We ran SevenNet-l3i5 (machine-learned potential) on rhombohedral Al2O6ScY in R-3 and found that its formation energy per atom is -3.13 eV atom⁻¹. We ran r2SCAN on hexagonal GeSiW in P-62m and found that its formation energy per atom is 0.43 eV atom⁻¹. We ran r2SCAN on Hf2MgN in Cmcm and found that its formation energy per atom is -0.91 eV atom⁻¹. When Hf2TiS3Se3 in R3 is calculated with rVV10, the formation energy per atom is -1.40 eV atom⁻¹. We ran PBEsol on cubic Ag3FO4Te in P-43m and found that its formation energy per atom is -0.51 eV atom⁻¹. We ran LDA on Ba2ScTaO6 in P4/mmm and found that its formation energy per atom is -3.61 eV atom⁻¹. When monoclinic Cu3NbTaW in Pm is calculated with PET-OMat-S (machine-learned potential), the formation energy per atom is 0.19 eV atom⁻¹. We ran PBEsol on hexagonal NbS2Te2W in P-6m2 (remark: doubtful: it includes the strain energy of another functional's geometry) and found that its formation energy per atom is -0.63 eV atom⁻¹. When K2Pb2S3 in C2/m is calculated with HSE06, the formation energy per atom is -0.81 eV atom⁻¹. We ran MS1 on HfTeSe in C2/m (remark: doubtful: it includes the strain energy of another functional's geometry) and found that its formation energy per atom is -1.09 eV atom⁻¹. When Nb3Zn in Pm-3m is calculated with SG4, the formation energy per atom is 0.03 eV atom⁻¹. When MgVPO2F8 in Cm is calculated with BEEF-vdW, the formation energy per atom is -2.74 eV atom⁻¹.